{"formula": "BiSeBr", "sg": "P21/m", "xc": "LDA", "wavenumber of the lowest-lying optical phonon at the Brillouin zone centre (negative if imaginary) [cm-1]": 29.06}
{"formula": "cooperite (platinum(II) sulfide)", "case": "-1% uniaxial strain parallel to [100]", "xc": "CHGNet 0.3.0 (machine-learned potential)", "remark": "without LO-TO splitting", "highest-frequency Γ mode without LO–TO splitting [cm-1]": 193}
{"formula": "ZrRu2Zn", "sg": "P4/mmm, tetragonal", "xc": "PBEsol", "wavenumber of the lowest-lying optical phonon at the Brillouin zone centre (negative if imaginary) [cm-1]": 91.40}
{"formula": "In3GaAsSb3", "sg": "R3m", "xc": "PBEsol", "wavenumber of the lowest-lying optical phonon at the Brillouin zone centre (negative if imaginary) [cm-1]": 28.59}
{"formula": "scandium aluminate perovskite", "sg": "Pnma, orthorhombic", "xc": "DD-PBE0", "calculated bandgap energy [eV]": 7.3}
{"formula": "In3AlAs2Bi2", "sg": "P3m1, trigonal", "case": "constrained to the In3AlAs2Sb2 lattice", "xc": "PBEsol", "remark": "without LO-TO splitting", "highest-frequency Γ mode without LO–TO splitting [cm-1]": 330}
{"formula": "Hf3P4", "sg": "R-3m, rhombohedral", "xc": "r2SCAN", "calculated bandgap energy [eV]": 0.0}
{"formula": "Cd2Zn3S2Te3", "sg": "R3m, rhombohedral", "case": "under 1.5 GPa pressure", "xc": "r2SCAN+SOC", "V/N [Å³ per atom]": 27}
{"formula": "platinum monogermanide", "sg": "P213, cubic", "xc": "WC", "remark": "doubtful", "average DOS within approximately ±0.2 eV of the Fermi level [states/eV per atom]": 0.352}
{"formula": "Mg4InNbO8", "sg": "F-43m, cubic", "xc": "PBEsol", "me* [m_0]": 0.35}
{"formula": "Sr2TiRuO6", "sg": "I4/m, tetragonal", "xc": "r2SCAN", "total magnetic moment per atom [μ_B/atom]": 0.2}
{"formula": "HfZrCu", "sg": "P4/mmm, tetragonal", "xc": "r2SCAN", "phonon contribution to the basal-plane electrical resistivity at 300 K [μΩ·cm]": 31.16, "phonon resistivity ρph parallel to c at T = 300 K [μΩ·cm]": 48.18, "λep": 0.329, "electron MFP at 300 K [nm]": 6.271}